Computed values

Formula, Symmetry, System, Functional, Remark, Electron band mass [m0], expt.
monoclinic ordered Cd₀.₅Zn₀.₅S, "Pm, monoclinic", -, PBE+D3(BJ), -, 0.15, -
α-NaS, -, -, PBE+D4, -, 0.38, -
monoclinic Mg₃Al₃InSc₂O₁₂, "Cm, monoclinic", biaxially strained by +1% in the (001) plane, DFT-PBEsol, -, 0.40, -
rock salt BaSe, "Fm3̄m, cubic", -, DFT-PBEsol, -, 0.40, -
tetragonal Ca₄P₂O, "I4/mmm, tetragonal", biaxially strained by +2.25% in the (110) plane, WC, -, 0.27, -
ordered In₀.₅Ga₀.₅S, -, "2D form, in-plane εxx = εyy = -1%", DFT-PBEsol, -, 0.22, -
Sn3GeO8, Cmmm, "+2% uniaxial strain along [010], other dimensions held", DFT-PBE, -, 0.15, -
wurtzite SiC, -, -, PBE+D3, -, 0.36, SiC (phase not stated): electron mass 0.6 m_e
Cu2InAlO4, P2/m, -, DFT-PBE, -, 0.54, -
Ge5Si9, Cm, +3.6% shear strain between [001] and [010], GFN1-xTB (tight binding), doubtful: the gap is so narrow that the bands may be inverted, 0.33, -
trigonal AlBN₂, "P3̄m1, trigonal", -, PBEsol+D3, -, 0.84, -
alpha-cristobalite-like CO2, P41212, -, DFT-PBEsol, -, 0.91, -
aphthitalite (K₁.₅Na₀.₅SO₄), -, biaxially strained by +1.2% in the (101̄0) plane, rSCAN, -, 0.51, -
monoclinic SnK₂Br₆, -, biaxially strained by -1.5% in the (001) plane, vdW-DF-C09, -, 0.60, -
monoclinic InSe, -, -, TASK, doubtful, 0.24, InSe (phase not stated): electron mass 0.143 m_e
cubic Cs₃PBr₆, "Fm3̄m, cubic", -, DFT-PBE, -, 0.55, -